First-principles data

At the DD-r²SCANH with spin-orbit coupling level, CdBiO2Br in I4mm shows an excess of the least direct gap over the band gap by DD-r2SCANH of 0.15 eV.
At the DD-r²SCANH with spin-orbit coupling level, ZnSr3ON2 in P4/mmm shows an excess of the least direct gap over the band gap by DD-r2SCANH of 0.09 eV.
At the DD-r²SCANH level, TbSF in P4/nmm (remark: 4f levels left out) shows an excess of the least direct gap over the band gap by DD-r2SCANH of 0.00 eV.
At the DD-r²SCANH with spin-orbit coupling level, ZnBa2TeO6 in Fm-3m shows an excess of the least direct gap over the band gap by DD-r2SCANH of 0.00 eV.
At the DD-r²SCANH with spin-orbit coupling level, thorite (thorium silicate) shows an excess of the least direct gap over the band gap by DD-r2SCANH of 0.12 eV.
At the DD-r²SCANH level, the neodymium scandium iodide NdScI3 in C2/m (remark: 4f levels left out) shows an excess of the least direct gap over the band gap by DD-r2SCANH of 0.27 eV.
At the DD-r²SCANH with spin-orbit coupling level, the potassium gold phosphide K2AuP in Cmcm shows an excess of the least direct gap over the band gap by DD-r2SCANH of 0.00 eV.
At the DD-r²SCANH with spin-orbit coupling level, InAsO3 in Pnma shows an excess of the least direct gap over the band gap by DD-r2SCANH of 0.14 eV.